Simulation summary

gaseous HfCl2I, name: dichloroiodohafnium by B2GP-PLYP-D3(BJ)//ωB97X-D3(BJ) (remark: not checked against measurements; probably a little low, as the bonds to iodine come out too short) → VEA 1.30 eV, vertical electron detachment energy of the anion 1.42 eV
clean (0001) facet of Ru, reaction C6H9* + H2 → hexyne + H* at a full inhibitor layer of 3-hexyne (bound by hexyne → C6H9* + ½ H2; 3.2 per nm²), cell footprint 1.57 nm² by optB88-vdW//r²SCAN+rVV10 (remark: r2SCAN+rVV10 missed its lab check on layers' densities and losses; a barrierless path may exist; a higher saddle may lie on the way) → apparent barrier (transition state vs. separated reactants) -0.20 eV, largest barrier from any local minimum along the path 0.44 eV
gaseous MoO2(SiHCl2)F by ωB97X-D3(BJ) (remark: a species has a lower, rearranged form) → total dipole moment 0.84 D
α-cristobalite SiO2(101) with 4.9 Q³ silanols/nm², surface O atom (bonded to H and Si, and to Hf of the adsorbate; 0.1 Å above the adsorbate-free surface's top heavy atom) beside the adsorbed product of the step O-Hf(NEtMe)2(OH)* + H2O → O-Hf(NEtMe)(OH)2* + HNEtMe (earlier: Hf(NEtMe)4 binds at O-H and loses NEtMe as HNEtMe, then H2O replaces the grafted group's NEtMe with OH, releasing HNEtMe), 0.61 nm⁻² coverage by PBEsol ΔSCF on r²SCAN+rVV10 geometries (remark: its lab check passed, but had no case like this; the product may have lower forms) → O 1s binding energy (referenced to the vacuum level of the adsorbate-free surface, calibrated to one measured line) 539.37 eV, O 1s chemical shift referenced to the substrate's own O 1s line 1.43 eV